According to DFT (r2SCAN), TaZn3 [Pm-3m] has a nearest neighbours (Ta–Zn) of 2.75 Å. At the r²SCAN+rVV10 level, iron indium selenide (FeIn2Se4) [I-42m] shows a nearest neighbours (Fe–Se) of 2.45 Å and a nearest neighbours (In–Se) of 2.60 Å. At the DFT (r2SCAN) level, TiPt3Al2 [Pmmm] shows a nearest neighbours (Pt–Al) of 2.61 Å and a nearest neighbours (Ti–Ti) of 2.76 Å. According to DFT (r2SCAN), Pa5S6 [C2/m] has a nearest neighbours (Pa–S) of 2.72 Å.